r2SCAN meta-GGA run on HfN [No. 225], Br_i migration, stable configuration: substitutional Br plus the N it ejects, evaluated at the highest-energy saddle for three-dimensional diffusion, 4 N and 4 Hf around Br, host N shifted out of lattice positions finished: q_Bader(Br) = -0.60 e, Bader atomic volume of bromine = 15.2 Å^3
r2SCAN meta-GGA run on GaN, Sn dopant on a Ga site adjacent to a Sc dopant on a Ga site, charge +1, atom: Sc with 4 N at 2.04 to 2.10 Å, part of the defect finished: Sc Bader charge q (ground state) = 1.88 e
rev-vdW-DF2 run on hydroxylated monoclinic HfO2(-111) slab carrying 2.3 bridging and 2.3 terminal OH groups per square nanometer, band of the Mo-O stretch of O bonded to Mo (the lower in wavenumber of 2 such; one mode per cell) at the reacting site after the step O-H* + MoOCl4 → O-MoOCl3* + HCl, in-plane cell area of 1.3 nm² (remark: such values missed their lab check in r2SCAN+rVV10; other bonds also changed, which the equation doesn't show; the product may have lower forms) finished: harm. freq. = 902 cm^-1
HSE06 at r²SCAN's lattice run on wurtzite AlN [P63mc], C on N's site next to C on N's site, charge +3, Cs symmetry finished: C–C bond length at the defect = 1.335 Å
r2SCAN meta-GGA run on amorphous In-Ga-Zn oxide (In:Ga:Zn = 3:2:1), In atom (bonded to 6 O; 3.33 Å from the defect) at an O vacancy with one H 3.5 Å away (charge -1; as H on metal; the missing O was bonded to 1 Ga and 3 Zn; the metals nearest to the vacant site are Zn at 1.5 Å, Ga at 1.7 Å, Zn at 2.0 Å, In at 3.3 Å and Ga at 3.5 Å) (remark: not checked against measurements; a learned potential made the glass; metals trap two of the electrons, and in HSE06 such forms are almost never as stable as charge +1; without the cell's charged background, about 0.2 eV higher per unit of positive charge; with the core hole its sign may differ) finished: initial-state In 1s core-level binding energy shift relative to the In average in the defect-free film = 0.24 eV, In 1s binding energy shift in the initial-state approximation, relative to the same atom without the defect = 0.22 eV
DFT (PBEsol) run on ZrN [No. 225], sheared along [001] on (110), cell otherwise free to relax (remark: the same calculation in r2SCAN missed its lab check; in r2SCAN an instability sets in before the peak) finished: τ_ideal (true shear stress, first peak) = 50.2 GPa
r2SCAN meta-GGA run on amorphous In-Ga-Zn-O (In:Ga:Zn = 1:2:1), O atom (bonded to 2 Ga and 1 Zn; 3.17 Å from the defect) at an O vacancy with one H 3.5 Å away (charge -1; as H on metal; the missing O was bonded to 1 In and 2 Ga; the metals nearest to the vacant site are In at 1.5 Å, Ga at 1.7 Å, In at 2.6 Å, Ga at 2.9 Å and Ga at 3.2 Å) (remark: such values missed their lab check; a learned potential made the glass; metals trap two of the electrons, and in HSE06 such forms are almost never as stable as charge +1) finished: C_Q (e²qQ/h) of ¹⁷O = 3.74 MHz, asymmetry ηQ of the quadrupole coupling tensor = 0.68
RPBE//r²SCAN+rVV10 run on GaF3(01-12) at its fivefold site, reaction Ga* + 3 F* + 3 Htfac(g) → Ga vacancy + Ga(tfac)3(g) + 3 HF(g) (tfac = trifluoroacetylacetonate) at a top Ga atom (originally bonded to 5 F), surface area of 2.01 nm² per cell (remark: r2SCAN+rVV10 missed its lab check on which materials etch) finished: total reaction energy per atom removed = 2.10 eV
binary-encounter-Bethe (BEB) theory on Hartree-Fock orbitals with an ωB97M-V threshold run on gaseous GeH3Et, name: ethylgermane (remark: this method missed its lab check) finished: maximum total EI cross section = 10.1 Å²
ωB97M-V//r²SCAN+rVV10 run on clean GaP(110) surface, reaction Mg(C5H5)2(g) → MgC5H5* + C5H5* (dissociative adsorption; MgC5H5 goes to the Ga atom and C5H5 to the P atom) at two top atoms that face each other across a trough (bare Ga and bare P), A = 1.25 nm² per surface cell (remark: r2SCAN+rVV10 missed its lab check on barriers; the saddle covers only part of the step) finished: forward reaction barrier from the adsorbed state = 1.30 eV, ΔE‡ measured from the infinitely separated reactants = 0.20 eV, barrier of the reverse reaction, largest rise from a local minimum to a saddle point = 0.37 eV, energetic span of the reaction path (largest rise from any state to a later one) = 1.30 eV
r2SCAN meta-GGA run on amorphous In2O3, O atom (bonded to 4 In; 2.82 Å from the defect) at an O vacancy with one H 2.8 Å away (charge -1; as H on metal; the missing O was bonded to 4 In; the metals nearest to the vacant site are In at 1.8 Å, In at 2.1 Å, In at 2.1 Å, In at 2.6 Å and In at 3.7 Å) (remark: such values missed their lab check; a learned potential made the glass; it may ionize in a larger cell; metals trap two of the electrons, and in HSE06 such forms are almost never as stable as charge +1) finished: C_Q (e²qQ/h) of ¹⁷O = 1.97 MHz, asymmetry ηQ of the quadrupole coupling tensor = 0.48
B3LYP-D4/C-PCM run on first transition state in the aqueous oxidation of the Si-Si bond of SiH3-SiH3 (a cluster model of silicon) by HO2⁻, no further explicit waters, etchant at 1 mol/L, multistep oxidation; at this point: Si-O forms finished: silicon–silicon separation along the bond to the leaving group = 2.352 Å, absolute value of the imaginary frequency = 64 cm^-1
rev-vdW-DF2 run on HCO adsorbed on Rh(111) precovered with 1.9 acac per nm², 1.57 nm² cell, acac: acetylacetonate (remark: this method missed its lab check on clean surfaces; an adsorbed state may be short-lived; the clean surface's cell may differ in width) finished: ΔΔE_ads vs. clean surface (positive = weaker binding) = 0.06 eV
harmonic transition-state theory on optB88-vdW//rev-vdW-DF2 run on reaction Co(acac)2* → Co(CH3C(O)CHC(CH2)O)(acac)* + H* on Si-terminated CoSi2(111) precovered with 6.1 Co per nm², 1.49 nm² cell, acac: acetylacetonate (remark: the same calculation in rev-vdW-DF2 missed its lab check on clean surfaces' barriers; may be too fast, as any rise to the separated fragments isn't counted) finished: log10 of the forward rate constant in s⁻¹ at 200 °C = 5.9, log10 of the forward rate constant in s⁻¹ at 300 °C = 6.9, log10 of the forward rate constant in s⁻¹ at 400 °C = 7.7, common logarithm of the reaction probability per molecule striking the surface from the gas at 300 °C = 0.0
RPBE run on grain-boundary diffusion of Ti along the Σ11 (332)[1-10] symmetric tilt boundary of fcc Al (remark: the same calculation in r2SCAN missed its lab check; may depend on the cell's width) finished: minimum activation energy over directions, referenced to bulk diffusion = -0.74 eV, Ea,gb(min) − Ea,bulk + ΔE_seg = -0.78 eV
r2SCAN meta-GGA run on β-Si3N4(0001) with 6.0 NH2 and 6.0 NH per nm², then modified (NH2 replaced by Br: 0.7 per nm²), recoil ejection of Br from the surface, outward normal impulse on the bromine atom, bound to 1 surface silicon atom and recessed 0.28 Å from the highest atom, 1.50 nm² simulation cell at 0 K (remark: not checked against measurements) finished: unrelaxed binding energy of Br (cost of removal as a neutral atom, all atoms fixed) = 4.36 eV
r²SCAN on HSE06 geometries run on hexagonal La2O3, Y dopant on a La site adjacent to a Hf dopant on a La site, charge 0, spin 1/2, about C1 symmetry, nucleus: La with 7 O at 2.37 to 3.11 Å, 3.62 Å from the atom with the most spin finished: spin-up minus spin-down electron count in the atom's Voronoi cell = 0.131 electrons
PBEsol on r²SCAN geometries run on Bi on Ta's site in amorphous TaB2, mean over sites (remark: not checked against measurements; a learned potential made the glass; some hops differ from the host atom's; sites were chosen for an easy hop of the host's atom) finished: E_bind to an adjacent Ta vacancy (> 0 for attraction) = 0.75 eV
r²SCAN ΔSCF on r²SCAN+rVV10 geometries run on clean c-TaN(100) with a distorted structure, O atom (bonded to C, and to Ta of the surface; one of 2 alike) of intact adsorbed CO2, at a coverage of 0.65/nm² (remark: not checked against measurements; the thin slab distorts; the surface is metastable, as it has a lower form; the slab is probably too thin, so it may be 0.4 eV off; a bond of the surface opens) finished: BE(O 1s) + Φ(adsorbate-free surface) − BE(O 1s, O bonded to C in CO2 gas) = -7.02 eV, O 1s BE shift, initial-state part (adsorbate-free surface WF added, reference: O bonded to C in gas-phase CO2) = -2.62 eV, electronic relaxation part of the work-function-corrected oxygen 1s XPS shift vs. O attached to C in CO2 vapour (Φ of the adsorbate-free surface added) = -4.40 eV
RPBE//r²SCAN+rVV10 run on InN (11-20) surface, otherwise clean, reaction NH3(g) + Cl* → NH2* + HCl(g) (exchange with a surface group; the molecule's H atom bonds to the surface group's Cl atom, and the rest of the molecule stays on the surface) at a surface In atom, with an H-terminated N neighbour, 1.40 nm² supercell (remark: not checked against measurements; the reference surface relaxed to a lower form; the surface rearranged as it relaxed) finished: energy of adsorption before reaction, with negative values for bound states = -1.10 eV, overall reaction energy, from separated reactants to separated products = 1.32 eV
HSE06 hybrid DFT run on 4H-SiC [No. 186], S dopant on a C site adjacent to an O dopant on a C site, 4H polytype, charge +1, spin 1/2, on the hexagonal site of C and the hexagonal site of C, about C1 symmetry, nucleus: C with 4 Si at 1.88 to 1.89 Å, 4.73 Å from the atom with the most spin (remark: probably depends on the cell's size; sensitive to the k-mesh) finished: spin-up minus spin-down electron count in the atom's Voronoi cell = 0.011 electrons, net s-electron spin within the atom's projector augmented-wave sphere = 0.005 electrons
transition-state theory on RPBE//r²SCAN+rVV10 run on amorphous SiO2 with 1.4 free OH per nm², ligand transfer O* + POCl3 → O-POCl2* + Cl*, which hands Cl to a top Si atom (originally bonded to 4 O), surface area of 1.45 nm² per cell (remark: not checked against measurements; a lower path may exist; one patch of a glass that a learned potential made; the site is in a strained three-membered ring; the surface is metastable, as it has a lower form) finished: lg(r/s⁻¹) per free surface site at 150 °C, starting from the gas at a pressure of 1 Torr = -29.0, lg(r/s⁻¹) per free surface site at 250 °C, starting from the gas at a pressure of 1 Torr = -23.5, lg(r/s⁻¹) per free surface site at 350 °C, starting from the gas at a pressure of 1 Torr = -19.7
HSE06 + one-dimensional multiphonon theory run on InGaZnO4 [No. 10], vacant In site adjacent to Ga on the Zn site, cations ordered, In site, first shell of 6 O with mean distance 2.19 Å, m_tot = 2 μB at q = +2 and 1 μB at q = +1 (remark: the same atoms are lower as another defect; from an extrapolated curve; other routes probably dominate; such values missed their lab check badly, and real capture can be far faster) finished: electron capture cross-section σn at 300 K via direct multiphonon emission, defect charge q = +2 before capture = 7.1e-18 cm², electron capture cross-section σn at 150 K via direct multiphonon emission, defect charge q = +2 before capture = 9.2e-19 cm², electron capture cross-section σn at 450 K via direct multiphonon emission, defect charge q = +2 before capture = 3.7e-17 cm², nonradiative electron capture coefficient at 300 K, direct multiphonon emission, for a center initially in charge state +2 = 1.7e-10 cm³/s, local Arrhenius activation energy of the electron-capture cross-section σn at about 300 K, trap charge +2 before capture = 0.10 eV
HSE06 on r²SCAN geometries run on non-crystalline In-Ga oxide of metal composition In:Ga = 1:2, In atom (bonded to 6 O at 2.08 to 2.25 Å), pristine structure from quench run 7 (remark: such values missed their lab check, which had only other elements; a learned potential made the glass; the sign means little, as η is near 1) finished: C_Q(¹¹⁵In) = -244 MHz